Computed values

hydroxyl-covered wurtzite-type ZnO(0001) bearing 5.6 bridge-bonded OH groups per square nanometer, surface Zn atom (bonded to 4 O; 1.2 Å below the adsorbate-free surface's top heavy atom) beside intact adsorbed trisilylamine, coverage 0.92 × 10¹⁴ cm⁻²
functional: r2SCAN ΔSCF on r2SCAN+rVV10 geometries
remark: its lab check passed, but had no case like this; the slab has an unscreened polarization field; the slab's own field lowers the top's lines by roughly 0.2 eV against the substrate's; at best metastable, as a reacted form is lower; a bond of the surface opens
Zn 2p3/2 binding energy shift relative to the substrate peak: 0.55 eV
Zn 2p3/2 BE shift from the substrate line (initial-state part only): 0.44 eV